Calculated properties

## BeCoI4 (space group I-4)
r2SCAN+U+rVV10 results
hole effective mass mh* in the (001) plane: 2.9 m₀
hole effective mass along the c axis: 2.1 m₀

## NaCoF4 (space group P21/c)
r2SCAN+U results
mh at 3° to [001]: 9.1 m₀
mh* along b: 37 m₀

## SrYBS4 (space group P21/m)
r2SCAN meta-GGA results
mh* along b: 0.33 m₀
effective mass of holes at 29° to the ab-plane normal: 2.0 m₀
hole band mass in a direction inclined at 29° to [100]: 3.5 m₀

## Tl2U2O7 (space group C2/m, #12)
r2SCAN meta-GGA results
hole effective mass along a direction 25° from [101]: 1.5 m₀
mh* along b: 2.0 m₀
hole effective mass along a direction 16° from [10−1]: 2.3 m₀